First-principles data

wurtzite Al$_{0.67}$Sc$_{0.33}$N(0001) film sandwiched between two Mo(110) electrodes under short-circuit boundary conditions, 8 cation planes thick, ordered alloy with zigzag chains of the rarer cation, at +1% biaxial strain, bcc Mo strained to fit the film, abrupt single-domain model | LDA on r2SCAN+rVV10 geometries (remark: the same calculation in r2SCAN+rVV10 missed its lab check; includes any change in the interface's bonding) | change in the electron barrier on polarization switching (pointing away from the electrode minus toward it) -0.27 eV
(0001)-oriented wurtzite Ga$_{0.67}$Sc$_{0.33}$N between short-circuited nickel-terminated NiAl(001) electrodes, 8 cation planes thick, ordered alloy with zigzag chains of the rarer cation, CsCl-type NiAl strained to fit the film, abrupt single-domain model | PBEsol with a finer k-mesh on r2SCAN+rVV10 geometries (remark: the same calculation in r2SCAN+rVV10 missed its lab check; includes any change in the interface's bonding) | change in the electron barrier on polarization switching (pointing away from the electrode minus toward it) 0.44 eV